DFT results

amorphous In-Zn oxide (In:Zn = 2:1), O atom (bonded to 3 In and 2 Zn; to 3 In and 1 Zn without the defect; 2.77 Å from the defect) at an O vacancy holding two H (charge +2; as one H on metal and a hydroxyl; the missing O was bonded to 2 In and 2 Zn; nearest metals Zn at 2.2 Å, In at 2.2 Å, Zn at 2.3 Å, In at 2.6 Å and In at 2.9 Å) by LAK on r2SCAN geometries (remark: such values missed their lab check; a learned potential made the glass; includes a lasting rearrangement of the glass) => nuclear quadrupole coupling constant C_Q of ¹⁷O -1.19 MHz
amorphous Ga-Zn oxide (Ga:Zn = 2:1), O atom (bonded to 1 Ga and 3 Zn; to 1 Ga and 2 Zn without the defect; 2.87 Å from the defect) at interstitial H (charge -1; as H on metal; nearest metals Ga at 1.6 Å, Zn at 1.8 Å, Ga at 2.9 Å, Ga at 3.2 Å and Zn at 3.2 Å) by LAK on r2SCAN geometries (remark: such values missed their lab check; a learned potential made the glass; usually not the lowest form at this charge; the sign means little, as η is near 1) => nuclear quadrupole coupling constant C_Q of ¹⁷O -2.94 MHz
amorphous phase of In-Ga-Zn-O with 1:3:6 cation stoichiometry, O atom (bonded to 1 Ga and 3 Zn; 3.11 Å from the defect) at interstitial H (charge -1; as H on metal; nearest metals Zn at 1.7 Å, Zn at 1.9 Å, Zn at 2.0 Å, Zn at 3.1 Å and Zn at 3.4 Å) by LAK on r2SCAN geometries (remark: such values missed their lab check; a learned potential made the glass; usually not the lowest form at this charge; includes a lasting rearrangement of the glass) => nuclear quadrupole coupling constant C_Q of ¹⁷O -3.97 MHz
amorphous Ga-Zn oxide (Ga:Zn = 1:5), O atom (bonded to 1 Ga and 3 Zn; 3.81 Å from the defect) at interstitial H (charge -1; as H on metal; nearest metals Zn at 1.6 Å, Zn at 1.8 Å, Zn at 3.0 Å, Zn at 3.0 Å and Zn at 3.2 Å) by LAK on r2SCAN geometries (remark: such values missed their lab check; a learned potential made the glass; usually not the lowest form at this charge) => nuclear quadrupole coupling constant C_Q of ¹⁷O -2.37 MHz
amorphous In-Ga-Zn oxide (In:Ga:Zn = 5:1:3), O atom (bonded to 3 In and 1 Zn; 2.96 Å from the defect) (the lower in coupling of 2 such) at an O vacancy with one H 3.8 Å away (charge -1; as H on metal; the missing O was bonded to 1 Ga and 2 Zn; the metals nearest to the vacant site are In at 1.6 Å, In at 1.8 Å, Zn at 1.9 Å, Zn at 3.5 Å and In at 3.6 Å) by HSE06 on r2SCAN geometries (remark: such values missed their lab check; a learned potential made the glass; it may ionize in a larger cell; metals trap two of the electrons, and in HSE06 such forms are almost never as stable as charge +1) => nuclear quadrupole coupling constant C_Q of ¹⁷O 0.82 MHz
amorphous phase of In-Ga-Zn-O with 3:2:1 cation stoichiometry, O atom (bonded to 3 In and 1 Ga; 3.68 Å from the defect) at interstitial H (charge -1; as a hydroxyl; nearest metals Ga at 2.4 Å, In at 2.8 Å, In at 3.0 Å, In at 3.2 Å and Ga at 3.2 Å) by LAK on r2SCAN geometries (remark: such values missed their lab check; a learned potential made the glass; it may ionize in a larger cell; metals trap two of the electrons, and in HSE06 such forms are almost never as stable as charge +1; includes a lasting rearrangement of the glass) => nuclear quadrupole coupling constant C_Q of ¹⁷O 2.12 MHz
amorphous In-Ga-Zn oxide (In:Ga:Zn = 5:1:6), O atom (bonded to 1 Ga and 3 Zn at 1.91 to 2.05 Å), defect-free, quenched sample 7 by HSE06 on r2SCAN geometries (remark: such values missed their lab check; a learned potential made the glass) => nuclear quadrupole coupling constant C_Q of ¹⁷O 2.63 MHz
amorphous phase of In-Ga-Zn-O with 4:1:1 cation stoichiometry, O atom (bonded to 4 In; 3.70 Å from the defect) at interstitial H (charge +1; as a hydroxyl; nearest metals In at 2.6 Å, In at 2.7 Å, In at 2.7 Å, In at 3.0 Å and In at 3.1 Å) by HSE06 on r2SCAN geometries (remark: such values missed their lab check; a learned potential made the glass) => nuclear quadrupole coupling constant C_Q of ¹⁷O -3.67 MHz
In-Zn-O in the amorphous phase (In:Zn at. ratio 5:1), O atom (bonded to 3 In and 1 Zn; to 4 In without the defect; 3.18 Å from the defect) at interstitial H (charge -1; as H on metal; nearest metals In at 1.9 Å, In at 1.9 Å, In at 3.2 Å, In at 3.2 Å and In at 3.5 Å) by LAK on r2SCAN geometries (remark: such values missed their lab check; a learned potential made the glass; usually not the lowest form at this charge; includes a lasting rearrangement of the glass) => nuclear quadrupole coupling constant C_Q of ¹⁷O 3.02 MHz
In-Zn-O in the amorphous phase (In:Zn at. ratio 1:2), O atom (bonded to 3 In and 1 Zn; 3.06 Å from the defect) at two interstitial H from a split H2 (charge 0; as one H on metal and a hydroxyl; the metals nearest to either H are Zn at 1.6 Å, Zn at 2.4 Å, Zn at 2.4 Å, Zn at 2.5 Å and In at 2.6 Å) by LAK on r2SCAN geometries (remark: such values missed their lab check; a learned potential made the glass) => nuclear quadrupole coupling constant C_Q of ¹⁷O 2.46 MHz
amorphous In-Ga oxide (In:Ga = 1:5), O atom (bonded to 2 In and 2 Ga; 3.91 Å from the defect) at an O vacancy (charge +2; the missing O was bonded to 1 In and 2 Ga; nearest metals Ga at 2.1 Å, Ga at 2.3 Å, In at 2.4 Å, Ga at 3.1 Å and Ga at 3.2 Å) by LAK on r2SCAN geometries (remark: such values missed their lab check; a learned potential made the glass; includes a lasting rearrangement of the glass) => nuclear quadrupole coupling constant C_Q of ¹⁷O 2.38 MHz
amorphous phase of In-Ga-Zn-O with 1:4:1 cation stoichiometry, O atom (bonded to 2 Ga; to 3 Ga without the defect; 2.60 Å from the defect) at an O vacancy holding two H (charge 0; as two H on metals; the missing O was bonded to 2 Ga and 1 Zn; nearest metals Ga at 1.8 Å, Ga at 2.4 Å, Zn at 2.6 Å, Ga at 3.0 Å and Ga at 3.6 Å) by HSE06 on r2SCAN geometries (remark: such values missed their lab check; a learned potential made the glass; includes a lasting rearrangement of the glass) => nuclear quadrupole coupling constant C_Q of ¹⁷O -5.01 MHz